Computed values

RPBE run on Rh, substitutional copper (CuRh) (remark: the same calculation in PBEsol missed its lab check) finished: relaxation volume ΔV_rel = -1.3 Å3, dE_f/dε for biaxial strain in the (111) plane, tension positive = 28 meV/%, ∂E_form/∂ε for [100] uniaxial loading with free lateral relaxation, tensile strain positive = 8 meV/%
r²SCAN+rVV10 run on wurtzite ZnO doped with 25% Cd on the cation sites, (0001) film at +1% biaxial strain, one quasi-random Zn36Cd12O48 cell (remark: not checked against measurements) finished: thickness-mode electromechanical coupling coefficient kt² = 14.1 %
RPBE on r²SCAN geometries run on Al3Sc in Pm-3m, Zr substituting for Sc at the (111) antiphase boundary, with a shift of 1/2[1-10] (remark: not checked against measurements) finished: E_seg at the site nearest the fault plane, negative for binding = -0.071 eV
G₀W₀@r²SCAN + r²SCAN relaxation energies run on HfZrO4 in P-1, Cr on Hf's site, an ordered alloy (remark: less sure for a partly filled d or f shell; the host's gap may be too narrow; not converged with the cell's size; not checked against measurements) finished: trap level Et − Ev (+/2+) = 0.89 eV
ωB97M-V//ωB97X-D3(BJ) run on electron-induced loss of a singly charged chlorine cation from gas-phase AlF2Cl leaving neutral AlF2 and 2 free electrons (remark: not checked against measurements) finished: thermodynamic threshold energy at 0 K = 18.03 eV
ωB97M-V/SMD//B3LYP-D4 run on the aqueous cleavage of the Si-O bond of SiF3-OSiH3 (a cluster model of SiO2) by water (helped by H3PO4), 3 further explicit waters, etchant at 1 mol/L, associative path (remark: this method missed its lab check) finished: electronic energy of adduct INT3 minus the sum of the electronic energies of the isolated reactants = -28.0 kJ/mol, electronic energy of the fourth transition structure (breaking of the Si–O bond) measured from the reactants at infinite separation = -15.1 kJ/mol, electronic energy of the product complex relative to the isolated reactants = -40.4 kJ/mol
DFT-PBEsol run on RuAl in Pm-3m, Cl randomly substituted for Ru, 11.8 per 100 lattice sites, or 24% of the Ru sites (remark: the lattice partly rebuilt itself on relaxing) finished: DOS at EF = 0.36 states/(eV atom)
r²SCAN with half a core hole run on amorphous In-Ga mixed oxide with a molar In-to-Ga ratio of 3:1, O atom (of those within 4 Å) whose 1s level changes most at an O vacancy (charge 0) (remark: such values missed their lab check; a learned potential made the glass; some sites may ionize in a larger cell; some sites aren't minima in HSE06; some sites include a lasting rearrangement of the glass) finished: ⟨E_onset⟩ of the O K edge (mean of 14 sites, σ_abs = 0.25 Mb, broadening 1 eV, aligned to exp. ZnO peak) = 531.08 eV, minimum O K-edge absorption onset over 14 sites (cross-section threshold 0.25 Mb, 1 eV broadening, calibrated to the measured ZnO peak) = 529.41 eV, O K-edge onset (σ = 0.25 Mb, 1 eV broadening, calibrated to expt. ZnO peak, max. of 14 sites) = 531.80 eV, 1σ width of the distribution of O K-edge absorption onset energies over 14 sites = 0.62 eV, O K-edge XANES onset at 0.25 Mb (mean of the 5 sites with 2 In and 1 Ga nearest neighbours, broadened by 1 eV, energy scale aligned to the measured ZnO peak) = 531.48 eV, 4-site average of the K-shell photoabsorption threshold Eth of O in 3-fold In coordination (0.25 Mb crossing, 1 eV smearing, calibrated to the experimental ZnO peak position) = 530.56 eV